DFT results

Task: estimate the DFT-PBEsol result for C5Ge4Si7 (Pm, No. 6).
Answer: atomic volume 14.4 Å³/atom